First-principles data

Task: estimate the RPBE result for the (001) facet of Fe4V (Fmmm) (slab: large).
Answer: ΔE_CH* (RPBE) 0.84 eV

Task: estimate the RPBE result for the (001) facet of Ni2MgGe2 (Cmcm) (slab: large).
Answer: ΔE_CH* (RPBE) 2.94 eV